DFT results

[r2SCAN+rVV10 with HSE06 band edges] Im-3m Fe(110) on Fm-3m PbSe(110) (remark: this method failed a lab check: a barrier's change between two metals on one substrate): φBp = 0.506 eV
[r2SCAN with hybrid band edges] a-SiO2/GaN heterojunction (remark: a learned potential made the glass): valence-band offset ΔEv (barrier for holes from GaN into SiO2) = 2.93 eV [observed: the interface of GaN with SiO2: valence band offset = 2 eV (GaN's edge is the higher, MBE film, in situ XPS/UPS)]
[r2SCAN with HSE06 band edges] Sb3Ta on amorphous ZrO2 (remark: a learned potential made the glass; doubtful): φBp = 3.37 eV
[r2SCAN with HSE06 band edges] VZn on amorphous Al2O3 (remark: a learned potential made the glass; doubtful): φBp = 4.50 eV
[r2SCAN with HSE06 band edges] TaN on amorphous Al2O3 (remark: a learned potential made the glass; doubtful): φBp = 4.62 eV
[r2SCAN with HSE06 band edges] a-SiO2 with a Mo3Au overlayer (remark: a learned potential made the glass; doubtful): φBp = 5.00 eV
[r2SCAN with HSE06 band edges] a-SiO2 with a W3In overlayer (remark: a learned potential made the glass; doubtful): φBp = 5.13 eV
[r2SCAN with HSE06 band edges] a-HfSiO4 with a MnSi overlayer (remark: a learned potential made the glass; doubtful): φBp = 4.25 eV
[r2SCAN with HSE06 band edges] a-HfSiO4 with a LaMg overlayer (remark: a learned potential made the glass; doubtful): φBp = 5.07 eV
[r2SCAN with HSE06 band edges] a-HfSiO4 with an Au3Sr overlayer (remark: a learned potential made the glass; doubtful): φBp = 5.02 eV
[r2SCAN with HSE06 band edges] CoLa on amorphous SiO2 (remark: a learned potential made the glass; doubtful): φBp = 6.33 eV
[r2SCAN+rVV10 with HSE06 band edges] monolayer Bi2Se3 on NiTe2 (remark: this method failed a lab check: a barrier's change between two contacts, against spectra): φBp = 1.54 eV
[r2SCAN with HSE06 band edges] a-ZrO2 with a Ti3Tl overlayer (remark: a learned potential made the glass; doubtful): φBp = 4.13 eV
[r2SCAN with hybrid band edges] a-Ga2O3/GaN heterojunction (remark: a learned potential made the glass): valence-band offset ΔEv (barrier for holes from GaN into Ga2O3) = 1.08 eV [observed: the interface of GaN with Ga2O3: valence band offset = 1 eV (GaN's edge is the higher, electron-beam evaporated Ga2O3, XPS)]
[r2SCAN with hybrid band edges] amorphous Al2Zn2O5 on GaN (remark: a learned potential made the glass): valence-band offset ΔEv (barrier for holes from GaN into Al2Zn2O5) = 1.17 eV
[r2SCAN+rVV10 with HSE06 band edges] Zn (10-10)/1L-Bi2Te3 (remark: this method failed a lab check: a barrier's change between two contacts, against spectra): φBp = 1.28 eV